Calculations on ZrSiC2 in P63mc with PBEsol yield a formation enthalpy of 0.00 eV per atom.
Calculations on trigonal NiCu$_2$Al$_3$ in P$\bar{3}$m1, No. 164 with LDA yield a formation enthalpy of -0.39 eV per atom.
Calculations on tetragonal CaPdRhP$_2$ in I$\bar{4}$m2, No. 119 with LDA yield a formation enthalpy of -0.96 eV per atom.
With PBEsol, we obtain for orthorhombic TaTiN$_2$ in Cmc2$_1$, No. 36 a formation enthalpy of -1.46 eV per atom.
With r2SCAN, we obtain for tetragonal YHfInAl in P4mm, No. 99 a formation enthalpy of -0.38 eV per atom.
With r2SCAN, we obtain for rhombohedral RhAl$_3$S$_6$ in R$\bar{3}$, No. 148 a formation enthalpy of -1.03 eV per atom.
With rVV10, we obtain for trigonal HfWS$_2$Te$_2$ in P3m1, No. 156 a formation enthalpy of -0.66 eV per atom.
With HSE06, we obtain for tetragonal ZrTa$_2$Ti$_3$ in P4/mmm, No. 123 a formation enthalpy of 0.13 eV per atom.
With PET-OMat-S (machine-learned potential), we obtain for rhombohedral In$_4$AlAs$_4$Sb in R3m, No. 160 a formation enthalpy of -0.22 eV per atom.
With r²SCAN+D3(BJ), we obtain for Y4Ge2BrCl3 in Cm a formation enthalpy of -1.94 eV per atom.
With PBEsol, we obtain for monoclinic Nb$_2$Ta$_2$CN$_3$ in Pm, No. 6 a formation enthalpy of -1.09 eV per atom.
With PET-OMAD-S (machine-learned potential), we obtain for monoclinic Au$_2$Ga$_2$P$_2$SbAs in P2, No. 3 a formation enthalpy of -0.03 eV per atom.
With PET-OMAD-S (machine-learned potential), we obtain for cubic Cs$_2$KIrBr$_6$ in Fm$\bar{3}$m, No. 225 a formation enthalpy of -1.29 eV per atom.
Calculations on monoclinic Cs$_4$BiSb$_3$N$_4$ in Cm, No. 8 with PBEsol yield a formation enthalpy of -0.26 eV per atom.
With PBEsol, we obtain for tetragonal AlTaO$_4$ in I4$_1$md, No. 109 a formation enthalpy of -2.96 eV per atom.
With r²SCAN+D3(BJ), we obtain for monoclinic KNa$_2$Sc$_3$Se$_6$ in Cm, No. 8 (remark: doubtful: it includes the strain energy of another functional's geometry) a formation enthalpy of -1.85 eV per atom.
Calculations on cubic Sr$_6$SnPbNF in F$\bar{4}$3m, No. 216 with MS2 (remark: doubtful: it includes the strain energy of another functional's geometry) yield a formation enthalpy of -1.18 eV per atom.
Calculations on Au2SnCuIn2 in C2 with PBEsol yield a formation enthalpy of -0.04 eV per atom.
Calculations on tetragonal HfThCl$_8$ in I$\bar{4}$m2, No. 119 with r²SCAN+SOC yield a formation enthalpy of -2.22 eV per atom.
Calculations on orthorhombic HfTi$_2$Fe$_3$Al$_6$ in Imm2, No. 44 with MS2 (remark: doubtful: it includes the strain energy of another functional's geometry) yield a formation enthalpy of -0.29 eV per atom.
Calculations on V2Pt in Fmmm with rev-vdW-DF2 yield a formation enthalpy of -0.34 eV per atom.
With PET-OMat-S (machine-learned potential), we obtain for cubic IrCu$_7$ in Fm$\bar{3}$m, No. 225 a formation enthalpy of 0.03 eV per atom.
With HSE06, we obtain for cubic SrMg$_4$Sc in F$\bar{4}$3m, No. 216 a formation enthalpy of 0.00 eV per atom.
Calculations on monoclinic InGaAsP in Cc, No. 9 with r²SCAN+D3(BJ) yield a formation enthalpy of -0.41 eV per atom.
Calculations on tetragonal VNi$_2$Al$_3$ in P4/mmm, No. 123 with r²SCAN+rVV10 (remark: doubtful: it includes the strain energy of another functional's geometry) yield a formation enthalpy of -0.55 eV per atom.
Calculations on hexagonal HfMoP in P$\bar{6}$2m, No. 189 with PET-MAD-S 1.6 (machine-learned potential) yield a formation enthalpy of -1.04 eV per atom.
With HSE06, we obtain for rhombohedral LaAg$_2$Zn in R$\bar{3}$m, No. 166 a formation enthalpy of -0.25 eV per atom.
Calculations on LiVOsSi in F-43m with MS-PBEl yield a formation enthalpy of -0.45 eV per atom.
Calculations on monoclinic K$_2$CaTiS$_4$ in P2/m, No. 10 with vdW-DF2 yield a formation enthalpy of -1.85 eV per atom.
Calculations on orthorhombic PdNi$_5$ in Cmmm, No. 65 with MACE-MPA-0 (machine-learned potential) yield a formation enthalpy of 0.03 eV per atom.
With RPA@r²SCAN, we obtain for rhombohedral CdAlPSe in R3m, No. 160 a formation enthalpy of -0.72 eV per atom.
Calculations on monoclinic K$_2$H$_2$SSe in Pm, No. 6 with r2SCAN yield a formation enthalpy of -0.87 eV per atom.